DFT results

- a-ZrO₂ with a crystalline Nb₃HfN₄ metal gate, with 7 interfacial O atoms per nm²: DFT-r2SCAN (remark: a learned potential made the glass) work function Φ of the detached electrode 6.352 eV
- largely disordered Mo3Ca on amorphous ZrO2 with 7 O/nm² between them: DFT-r2SCAN (remark: a learned potential made the glass) work function Φ of the detached electrode 3.230 eV
- crystalline Zr3TaC4 on amorphous Al2O3 with 7 O/nm² between them: DFT-r2SCAN (remark: a learned potential made the glass) work function Φ of the detached electrode 4.690 eV
- a-HfSiO₄ with a crystalline Pt₃Ti metal gate, with 7 interfacial O atoms per nm²: DFT-r2SCAN (remark: a learned potential made the glass) work function Φ of the detached electrode 5.710 eV, unrelaxed interfacial separation energy per unit area 2.371 J/m2
- a-HfO₂ with a crystalline Ta₃MoC₄ metal gate: DFT-r2SCAN (remark: a learned potential made the glass) work function Φ of the detached electrode 3.733 eV, unrelaxed interfacial separation energy per unit area 1.829 J/m2
- a-ZrO₂ with a crystalline Ni₃Ir metal gate: DFT-r2SCAN (remark: a learned potential made the glass) work function Φ of the detached electrode 5.004 eV, unrelaxed interfacial separation energy per unit area 1.572 J/m2
- a-HfSiO₄ with a TaTi metal gate: DFT-r2SCAN (remark: a learned potential made the glass) work function Φ of the detached electrode 3.495 eV, unrelaxed interfacial separation energy per unit area 2.489 J/m2
- crystalline Hf3Ta on amorphous ZrO2 with 7 O/nm² between them: DFT-r2SCAN (remark: a learned potential made the glass) work function Φ of the detached electrode 3.853 eV, unrelaxed interfacial separation energy per unit area 2.884 J/m2
- crystalline HfTi on amorphous ZrO2: DFT-r2SCAN (remark: a learned potential made the glass) work function Φ of the detached electrode 3.898 eV, unrelaxed interfacial separation energy per unit area 4.572 J/m2
- a-HfO₂ with a Ru₃Zr metal gate: DFT-r2SCAN (remark: a learned potential made the glass) work function Φ of the detached electrode 3.823 eV, unrelaxed interfacial separation energy per unit area 3.280 J/m2
- Ta3Ga on amorphous HfO2: DFT-r2SCAN (remark: a learned potential made the glass) work function Φ of the detached electrode 4.121 eV, unrelaxed interfacial separation energy per unit area 2.163 J/m2
- NbSi3 on amorphous Al2O3: DFT-r2SCAN (remark: a learned potential made the glass) work function Φ of the detached electrode 4.668 eV, unrelaxed interfacial separation energy per unit area 1.321 J/m2
- a-HfSiO₄ with a Ni₃Zr metal gate: DFT-r2SCAN (remark: a learned potential made the glass) work function Φ of the detached electrode 3.599 eV, unrelaxed interfacial separation energy per unit area 1.722 J/m2
- a-Al₂O₃ with a Pb metal gate: DFT-r2SCAN (remark: a learned potential made the glass) work function Φ of the detached electrode 3.836 eV, unrelaxed interfacial separation energy per unit area 0.256 J/m2
- a-Al₂O₃ with a largely disordered RuZr metal gate, with 4.5 interfacial O atoms per nm²: DFT-r2SCAN (remark: a learned potential made the glass) work function Φ of the detached electrode 3.747 eV
- a-HfO₂ with a crystalline HfN metal gate: DFT-r2SCAN (remark: a learned potential made the glass) work function Φ of the detached electrode 4.762 eV, unrelaxed interfacial separation energy per unit area 1.144 J/m2